DFT results

At the r²SCAN level, HfZrMn4 (#160) shows a formation energy of -0.14 eV per atom.
At the r²SCAN level, Hf3CuGa3 (#12) shows a formation energy of -0.52 eV per atom.
At the r²SCAN level, Mg15In4Ga (P4/mmm) shows a formation energy of -0.10 eV per atom.
At the r2SCAN+rVV10 level, InPuOTe2 (#129) shows a formation energy of -1.65 eV per atom.